Computed values

α-cristobalite SiO2(101) with 4.9 single silanols per nm², band of the O-H stretch of weakly hydrogen-bonded OH bonded to Si (the higher in wavenumber of 2 such; one mode per cell) at the reacting site after the step O-SiMe3* + MoO2Cl2 → O-MoO2Cl* + SiMe3Cl (earlier: SiMe3(NMe2) binds at O-H and loses NMe2 as HNMe2), 1.6 nm² cell; r2SCAN+rVV10 (remark: not checked against measurements; the product may have lower forms); IR intensity per cell with the field normal to the surface 1.9 km/mol